Simulation summary

1. InAuZr [P-6m2]: r²SCAN+SOC cell volume per atom 20.3 A^3/atom
2. Ga4HgP4Se [R3m], +0.75% biaxial strain parallel to (0001): GGA-PBEsol cell volume per atom 21.7 A^3/atom